First-principles data

Ga4P2AsSb (space group R3m), (11-20) surface, 10.2 Å film
functional: r2SCAN+D3(BJ)
remark: doubtful: it includes the strain energy of another functional's geometry
surface energy γ: 0.77 J/m²

orthorhombic ZnHg2TeS2 (space group Imm2)
functional: GGA-PBE
incompressibility: 48 GPa

orthorhombic Al6Cu2Ru (space group Cmmm)
functional: vdW-DF-cx
DOS within ~0.4 eV of E_F: 0.439 states/eV per atom

rhombohedral ZnCdTe2 (space group R3m), (11-20)-oriented surface, 6.8 Å thick film
functional: GGA-PBE
average distance from each atom to its closest neighbor: 2.686 Å
slab thickness between the outermost nuclei: 5.055 Å
minimum nearest-neighbour distance: 2.619 Å

TaTi3Si3Ge (space group Pmm2), Ga substituting for Ge, 1 in 4
functional: GGA-PBEsol
DOS within ~0.4 eV of E_F: 0.603 states/eV per atom

trigonal NbTa2C3 (space group P-3m1), phosphorus substitutional on carbon (next to 3 Nb and 3 Ta), 1 in every 12 substituted
functional: r²SCAN
DOS within ~0.4 eV of E_F: 0.325 states/eV per atom

trigonal MoWSe2S2 (space group P3m1), neutral vacancy on the selenium sublattice (site 3 of 4), relative to the pure elements, supercell of 36 atoms
functional: rVV10
E_f: 2.46 eV

orthorhombic VWO4 (space group Cmmm)
functional: GGA-PBE
incompressibility: 218 GPa